bare (010)-oriented β-Ga$_{2}$O$_{3}$ surface, surface Ga atom (bonded to 3 O, and to Cl of the adsorbate; level with the adsorbate-free surface's top heavy atom) beside intact adsorbed MoO2Cl2, surface concentration Γ = 0.73 nm⁻² by r²SCAN+rVV10 (remark: the surface is metastable, as it has a lower form; at best metastable, as a reacted form is lower) -> shortest bond length Ga-O 1.75 Å, longest bond length Ga-O 1.89 Å, bond length Ga-Cl (to the adsorbate) 2.28 Å